Computed values

[GGA-PBE] TiSi (No. 65), -0.8% isotropic strain within the (010) plane (remark: without LO-TO splitting): top optical phonon = 361 cm-1